DFT results

Q: What does LAK on r2SCAN geometries give for an H atom (neighbours Zn at 1.81 Å (which has 4 O), Zn at 1.88 Å (4 O); nearest O at 2.45 and 2.47 Å) with the most spin in its sphere at interstitial H (charge 0; as H on metal; nearest metals Zn at 1.8 Å, Zn at 1.9 Å, In at 2.5 Å, Ga at 2.8 Å and Zn at 3.4 Å) in a-InGaZnO4 model prepared by cooling at 3 K/ps (remark: a learned potential made the glass; the structure isn't a minimum in HSE06; this form is never the stable one in HSE06)?
A: The s contribution to the local spin moment in the PAW sphere is 0.212 electrons.